Simulation summary

| compound | symmetry | system | theory | remark | result |
|---|---|---|---|---|---|
| PtAg3 intermetallic | R-3m, #166 | - | DFT (PBEsol) | - | Debye characteristic temperature from elastic data 256.1 K |
| MgIrCuAl intermetallic | F-43m, #216 | Va_{Al}^{0}, 32-atom cell | MS-B86bl | doubtful | density of states N(E) averaged over approximately EF ± 0.4 eV 0.314 states/eV per atom |